Calculated properties

Crystal  Symmetry  Theory  Remark  Formation energy from the elements [eV/atom]
Y2SiS  I4_1/amd  DFT-LDA  doubtful: it includes the strain energy of another functional's geometry  -1.54
Al8C2S3O5  P1  HSE  -  -1.76
Cd8S6TeSe  Pm  r²SCAN  -  -0.74
Hf2TaSe4Te2  C2/m  r²SCAN+D3(BJ)  -  -1.11
Ni3Fe3Cu2  Cmmm  HSE  -  -0.04
Ga2In6Sb5PAs2  Cm  GGA-PBEsol  -  -0.10
TiMo2Si5Ge  C2  r²SCAN-L  doubtful: it includes the strain energy of another functional's geometry  -0.30
Cu4Si  I4/m  rev-vdW-DF2  doubtful: it includes the strain energy of another functional's geometry  -0.04